compound; symmetry; system; functional; remark; Q_eff ∥ c (300 °C, Cu antisite-vacancy pair, formation + migration) [eV]
CuAl2; I4/mcm; 0.2 at.% excess Cu; RPBE + dilute-defect thermodynamics; "the same calculation in r2SCAN missed its lab check on diffusion in compounds; a lower path may exist"; 1.41